Computed values

| Crystal | Space group | Case | Functional | Result |
|---|---|---|---|---|
| CuScO3 | No. 161 | - | r2SCAN+U | largest atomic moment 0.89 μB; magnetisation 0.00 T; lead of parallel spins over the best other order -146 meV per magnetic atom |
| MgAs4 | No. 92 | (210)-oriented surface | DFT (r2SCAN) | surface energy 0.70 J/m2 |
| Ba2Mg3CdAs4 | C222 | - | HSE06+D3 | formation energy -1.03 eV/atom |
| Al4O3(AsO4)2 | No. 155 | - | r2SCAN+D4 | volume 10.2 Å³/atom |
| murdochite-type PbCu6O8 | - | element: Cu | PBEsol+U+V (U and V by linear response) | largest moment of an atom by PBEsol+U+V 0.66 μB |
| CuNi6O12 | P-1 | - | DFT (r2SCAN) | largest atomic moment 0.74 μB; magnetisation 0.00 T |
| Sc4O5 | No. 87 | - | DFT-PBEsol | net magnetic moment 0.00 μB/atom |
| Bi2Sb2Te | No. 166 | (10-11)-oriented surface | r2SCAN+rVV10 | surface energy 0.34 J/m2 |
| K8TaMo7O24 | Pm-3m | - | DFT (r2SCAN) | volume 12.1 Å³/atom |
| RhH3 | No. 71 | - | r2SCAN+rVV10 | net magnetic moment 0.00 μB/atom |
| Tm7S9 | No. 148 | - | DFT (r2SCAN) | bulk modulus 71 GPa |
| AgCuHgGeTe4 | No. 82 | (101)-oriented surface | DFT (r2SCAN) | surface energy 0.30 J/m2 |
| Cu4SiS5 | No. 82 | - | DFT (r2SCAN) | shear modulus 30 GPa; Young's modulus 82 GPa |
| TlPb | No. 194 | - | DFT (r2SCAN) | shear modulus 6 GPa; Young's modulus 16 GPa |
| C14 TiMn2 | - | - | DFT (r2SCAN) | share of sunlight that a flat surface absorbs 42 %; transmittance of daylight through a film 10 nm thick 19 %; plasmonic quality −ε1/ε2 at 633 nm 0.00; reflectance at 633 nm 57 %; mean ε2 of the transitions between bands from 800 to 2500 nm 41.6; mean absorption of a small sphere in water from 700 to 1350 nm 3.4 μm² per μm³ |
| In5Ga3Te20 | No. 82 | - | hybrid DFT (HSE06) | calculated band gap 1.52 eV |